DFT results

According to r2SCAN+rVV10, the reaction B-O + H2 → B-H + H-O of one molecule with one B-O bond in borophosphosilicate glass with three B and two P to 14 Si (modelled as Si28B6P4O75) (at one 1.37 Å bond picked as typical, with the attacked B bonded to 3 O, and the leaving O to 1 B and 1 Si at an angle of 138° to the bond, at the transition state) (remark: the glass is a bond-switching model) has an imaginary-mode wavenumber with the rest of the host held rigid of 1316 1/cm, an internuclear distance r between the attacked boron and the leaving oxygen of 1.62 Å, a r(B_attacked–H_mol) for the molecule's attacking atom of 1.37 Å, a distance between the attacking H of the molecule and the transferred H of 1.09 Å and a separation between the departing oxygen and the hydrogen being transferred of 1.18 Å.

At the r2SCAN with HSE06 band edges level, Cu_i in ferroelectric NbLiO3 (under the most favourable growth conditions for the dopant, Δμ_Cu = 0 eV relative to the elemental phase) (remark: a lower state may be missing; not checked against measurements) shows a ΔEf(q = 0) with the Fermi energy at the VBM of 2.98 eV.

At the r2SCAN+rVV10 level, SiMe4 adsorbed on bare NiSi(010), in the setting Pnma, whose b is the shortest axis (intact molecule, surface coverage 0.89 nm^-2) (remark: the thin slab distorts; the surface is metastable, as it has a lower form) shows a d_min(H_ads-Ni_surf) of 2.06 Å, a largest C-H bond length change upon adsorption of 0.017 Å and a largest Si-C bond length change upon adsorption of 0.012 Å.

At the HSE06 level, the Va_In-Ti_In associate in bixbyite In2O3 [Ia-3] (charge -1, spin 1/2, on the In site with 6 O at a mean 2.18 Å and the In site with 6 O at a mean 2.19 Å, about C1 symmetry, nucleus: In with 6 O at 2.16 to 2.20 Å, 2.2 Å from the atom with the most spin) (remark: this charge is never the stable one) shows a CQ(¹¹⁵In) of 170 MHz, an EFG asymmetry (Vxx − Vyy)/Vzz of 0.14, an integrated spin magnetization in the atom's Voronoi volume of -0.006 electrons, a local s-channel spin population (PAW-sphere projection) of -0.006 electrons, a Np↑ − Np↓ in the atom's PAW sphere of -0.006 electrons and a d-orbital spin population in the atom's PAW sphere of 0.003 electrons.

According to HISS, interstitial H atom in the vicinity of the a-HfO2/a-Al2O3 interface (distance to interface 2 = 4.5 Å, in a-HfO2, CN(O) = 1 at q = +1, CN(Hf) = 2 at q = -1, EF - E_VBM(a-HfO2) = 0, μ referenced to H2 molecules) (remark: one site in one model; the H stays a proton, with its electrons on the stack's own atoms; not checked against measurements) has an E_form(q = 0) of 1.84 eV.

At the TASK on r2SCAN geometries level, P63mc 4H-SiC with 2.78% Ge occupancy of the Si sublattice (1.3×10²¹ cm⁻³) (periodically repeated neutral dopants, h site coordinated by 4 C, r2SCAN lattice constants of the pristine host, site symmetry 3m, no SOC) (remark: the same calculation in HSE06 missed its lab check; another form is close in energy, and other methods may prefer it) shows a calculated change in the gap between the host-like VBM and CBM on doping of 0.013 eV.

At the B2GP-PLYP-D3(BJ)//ωB97X-D3(BJ) level, the gas-phase ion-pair formation e⁻ + Ru(MeCp)(NH2) → Ru(NH2)⁺ + MeCp⁻ + e⁻ (remark: not checked against measurements) shows a thermochemical reaction threshold ΔE(0 K) of 10.43 eV.

At the HSE06 on r2SCAN+rVV10 geometries level, polar orthorhombic (Pca21) HfO2 with Mn on 6.25% of the cation sites and compensating vacancies on 3.12% of the O sites (unstressed, one Hf30Mn2O62 SQS, uniform polarization inversion, SA-type oxygen displacement across the cation planes, Pbcm structure on the path) (remark: not checked against measurements) shows an energy barrier for polarization reversal of 177.1 meV per formula unit.